DFT (LDA) run on MoNbSe4 [Cm], 2D sheet, 1-layer finished: density of states within about 0.2 eV of the Fermi level = 0.707 states/eV per atom
DFT (PBEsol) run on ThGaSi [I-4m2] finished: density of states within about 0.2 eV of the Fermi level = 0.693 states/eV per atom, shear modulus (Hill average) = 51.32 GPa, Young's modulus (Hill average) = 133.2 GPa, elastic constant C11 = 153.5 GPa, elastic constant C12 = 85.19 GPa, elastic constant C13 = 87.49 GPa
DFT (PBE) run on 3C-Ag(001) slab, film 8.1 angstroms in thickness finished: work function = 4.22 eV [measured: work function = 4.64 eV (fcc, single crystal, (001) face)]
DFT (r2SCAN) run on Nb5TaN6 [P-62m] finished: volume = 10.8 Å³ per atom